DFT results

InGaZnO4 (amorphous, low density, 4.75 g/cm³), O atom (bonded to 1 Ga and 2 Zn; to 1 In, 1 Ga and 2 Zn without the defect; 3.61 Å from the defect) at interstitial H (charge -1; as a hydroxyl; nearest metals Ga at 2.3 Å, Zn at 2.5 Å, Ga at 2.7 Å, Ga at 2.8 Å and Zn at 3.0 Å); LAK on r²SCAN geometries (remark: such values missed their lab check; a learned potential made the glass; it may ionize in a larger cell; metals trap two of the electrons, and in HSE06 such forms are almost never as stable as charge +1; includes a lasting rearrangement of the glass); ¹⁷O quadrupole coupling constant (C_Q): 2.79 MHz
alpha-quartz SiO2 in P3221, oxygen divacancy (Vac_{O}–Vac_{O}), in its lowest form at each charge; HSE06 (remark: the supercell may bias an open shell's anisotropy; its two charges lie on unlike sites or axes; not checked against measurements); thermodynamic transition level ε(0/-1) relative to the valence band maximum at a hydrostatic volumetric strain of -1.5%: 7.267 eV; thermodynamic transition level ε(0/-1) relative to the valence band maximum at a hydrostatic volumetric strain of +1.5%: 7.166 eV; Fermi level above EV at which the stable charge state changes between 0 and -1, with -2% biaxial strain in the (001) plane: 7.272 eV; Fermi level above EV at which the stable charge state changes between 0 and -1, with +2% biaxial strain in the (001) plane: 7.091 eV; (0/-1) charge transition level above the VBM at -1% strain under uniaxial stress along [100], most favorable defect orientation: 7.256 eV; (0/-1) charge transition level above the VBM at +1% strain under uniaxial stress along [100], most favorable defect orientation: 7.227 eV
Ru(CH2CHCHCH2)(PhEt) adsorbed on Ru(0001), PhEt: ethylbenzene; optB88-vdW//rev-vdW-DF2 (remark: the same calculation in rev-vdW-DF2 missed its lab check on binding energies); G_ads (harmonic), 10 Pa, 200 °C: -1.92 eV; G_ads (harmonic), 10 Pa, 300 °C: -1.62 eV; G_ads (harmonic), 10 Pa, 400 °C: -1.32 eV